Simulation summary

Within DFT (r2SCAN), Sc₅O₇ (C2/m) is found to have an average volume per atom of 12.3 A^3/atom.

Within DFT (r2SCAN), ZrCu₂P₂ (P3̄m1) is found to have an average volume per atom of 15.4 A^3/atom.

ScZrCN (R3m) was studied in DFT (r2SCAN), where its average volume per atom equals 12.4 A^3/atom.

Within hybrid DFT (HSE06), BaTbAgS3 (C2/m) is found to have an average volume per atom of 24.9 A^3/atom.